First-principles data

alpha-quartz silicon dioxide, defect pair of a zirconium atom occupying a silicon lattice site and interstitial copper, charge +2, spin 1/2, about C1 symmetry, nucleus: Cu with 4 O at 1.88 to 2.28 Å, part of the defect and with the most spin by PBEsol on HSE06 geometries (remark: transition-metal guests' couplings missed their lab check; much of the isotropic part may be the PAW potential's error; the orbital term is left out, and may be large) -> isotropic ⁶³Cu HFCC 74.3 MHz
monoclinic hafnia, defect pair of a strontium atom occupying a hafnium lattice site and interstitial copper, charge 0, spin 1/2, about C1 symmetry, nucleus: Cu with 4 O at 1.90 to 1.93 Å and 2 Hf at 2.55 Å, part of the defect and with the most spin by PBEsol on HSE06 geometries (remark: transition-metal guests' couplings missed their lab check; much of the isotropic part may be the PAW potential's error; the orbital term is left out, and may be large) -> isotropic ⁶³Cu HFCC -239 MHz